Simulation summary

Task: estimate the optPBE-vdW result for TiNi₂Si₃ in I4/mmm, No. 139 (remark: doubtful: it includes the strain energy of another functional's geometry).
Answer: formation energy -0.5 eV/atom

Q: What does BEEF-vdW give for Ti₃Se in I-4, No. 82 (remark: doubtful: it includes the strain energy of another functional's geometry)?
A: The formation energy is -0.6 eV/atom.